Calculated properties

| compound | case | functional | remark | electric quadrupole coupling constant C_Q of the O-17 nucleus [MHz] | η (EFG) |
|---|---|---|---|---|---|
| low-density amorphous structure of InGaZnO4 at 5.24 grams per cubic centimetre | O atom (bonded to 1 In, 1 Ga and 1 Zn; 3.94 Å from the defect) at interstitial H (charge +1; as a hydroxyl; nearest metals Ga at 2.3 Å, Zn at 2.5 Å, In at 2.6 Å, Ga at 2.8 Å and Zn at 3.4 Å) | r²SCAN | such values missed their lab check; a learned potential made the glass; includes a lasting rearrangement of the glass | 5.25 | 0.47 |